## BaCePt₂As₂ (space group P3̄m1)
r²SCAN results
electrons per atom (filled shells, Ce 4f): 1.2
band centre from the Fermi level (filled shells, Ce 4f): -0.33 eV